compound	space group	system	functional	remark	result
monoclinic ZnGaInO₄	P2/m, #10	vacant O site, cation-ordered structure, O site coordinated by 1 Ga + 3 In, average distance 2.15 Å, total magnetic moment 0 μB for q = +2 and 1 μB for q = +1, metastable configuration for q = +1	HISS	one charge is never the lowest (negative U); such values missed their lab check	vertical photoionisation energy for electron release from charge state +1 1.63 eV; photon energy of vertical emission on hole capture at charge +1, if radiative 2.42 eV
As dangling bond (backed by one As, one Ga and one In) with added Cl near the interface of Al2O3 on As-terminated In0.5Ga0.5As(001)	-	0.9 Å below the upper Al₂O₃/As-terminated In₀.₅Ga₀.₅As(001) interface (interface 1), in the In₀.₅Ga₀.₅As	DFT (r2SCAN)	one site in one model; the site was built around H, so may be tight; a lower structure may be missing; the passivant doesn't stay bonded at the defect; the defect moves or rebonds away from this site; not checked against measurements	binding energy of Cl relative to a free Cl atom (positive if bound), charge state -1 before and after binding 3.22 eV; energy released on binding a free Cl atom when EF lies at the top of the In₀.₅Ga₀.₅As valence band 3.22 eV; Cl removal energy referenced to the free atom at EF = (Ec + Ev)/2 of In₀.₅Ga₀.₅As (positive if bound) 3.22 eV; binding energy relative to an isolated Cl atom with the Fermi level at the conduction band minimum of In₀.₅Ga₀.₅As (positive = bound) 3.26 eV
bimolecular gas-phase insertion step SiH₂ + SiH₂(CH₃)₂ → CH₃SiH(CH₃)SiH₃	-	-	transition-state theory with Eckart tunneling on ωB97M-V//ωB97X-D3(BJ)	this method missed its lab check on rates; in ωB97M-V at 300 °C it's limited by collisions, so only an upper bound; a lower saddle may exist; overstated, as the saddle lies below the reactants; may be far slower at low pressure	log10 P_rxn (per collision, T = 100 °C, high-pressure limit) 0.0; log10 P_rxn (per collision, T = 200 °C, high-pressure limit) 0.0; log10 P_rxn (per collision, T = 300 °C, high-pressure limit) -0.1; log10 P_rxn (per collision, T = 400 °C, high-pressure limit) -0.3
reaction Ni(Me-amd)2* → Ni(CH3NC(CH3)NCH2)(Me-amd)* + H* on Ni-terminated δ-Ni2Si(100) (axes b < a < c)	-	Me-amd: N,N'-dimethylacetamidinate	r²SCAN+rVV10//rev-vdW-DF2	the same calculation in rev-vdW-DF2 missed its lab check	intrinsic activation energy of the surface step, from the adsorbed reactant 0.77 eV; energy of the activated complex relative to the reactant in the gas phase -3.85 eV